Simulation summary

compound	case	functional	remark	result
(0001)-oriented fluorinated α-Al$_2$O$_3$ with 5.1 terminal F per nm² and 5.1 bridging F per nm²	recoil ejection of Al from the surface, kick along the outward normal to Al, 5 Al-O and 1 Al-F bonds to the surface, 3.24 Å below the highest atom, 1.37 nm² cell at 0 K	RPBE on r2SCAN geometries	not checked against measurements	frozen-atom removal energy (to take neutral Al far away with every atom frozen) 14.62 eV
clean W(110) + 1.2 O/nm²	recoil ejection of WO from the surface, kick along the outward normal to the group WO as a whole with ligands that it shared with its neighbours, which has 10 W-W and 2 O-W bonds to the surface and whose W lies 1.16 Å below the highest atom, 0.85 nm² cell at 0 K	RPBE on r2SCAN geometries	the same calculation in r2SCAN missed its lab check on differences between elements' cohesive energies	frozen-atom removal energy (to take neutral WO far away with every atom frozen) 11.20 eV